Calculations on Cr on Si's site in Si2N2O (space group Cmc21) (charge -1, spin 3/2, about C1 symmetry, nucleus: Si with 1 O at 1.63 Å and 3 N at 1.67 to 1.74 Å, 3.06 Å from the atom with the most spin) with HSE06 hybrid DFT yield a net spin on the atom (in its Voronoi cell) of 0.008 electrons, a net s spin on the atom (in its PAW sphere) of 0.002 electrons, a net p spin on the atom (in its PAW sphere) of 0.004 electrons and a net d spin on the atom (in its PAW sphere) of 0.002 electrons.

Calculations on a Hf atom (bonded to 4 N, and to O of the surface) of intact adsorbed Hf(NEt2)4 on amorphous Al2O3 with 7.2 OH per nm² (coverage 0.45 per nm²) with PBEsol ΔSCF on r2SCAN+rVV10 geometries (remark: not checked against measurements; one small patch, and a learned potential made the glass; the surface is metastable, as it has a lower form; at best metastable, as a reacted form is lower; less sure for a transition metal in a compound) yield a core-level Hf 4f7/2 binding-energy shift (relative to Hf bonded to 4 N in gaseous Hf(NEt2)4) of -0.55 eV.

Calculations on an O atom (bonded to 1 In and 2 Ga; 3.95 Å from the defect) at interstitial H (charge +1; as a hydroxyl; nearest metals In at 2.5 Å, Ga at 2.5 Å, Ga at 2.7 Å, Ga at 3.1 Å and Ga at 3.1 Å) in amorphous indium gallium oxide with an atomic In:Ga ratio of 1:1 with LAK on r2SCAN geometries (remark: such values missed their lab check; a learned potential made the glass; includes a lasting rearrangement of the glass) yield a quadrupole coupling C_Q of ¹⁷O of 4.68 MHz.

Calculations on the reaction Ni(acac)2* + H* → Ni(acac)* + Hacac* on Al-terminated Ni2Al3(10-11) (Hacac: acetylacetone (enol), acac: acetylacetonate) with rev-vdW-DF2 (remark: this method missed its lab check; a much lower path may exist; only an estimate, as no saddle converged) yield an activation barrier from the separately adsorbed reactants of 3.16 eV.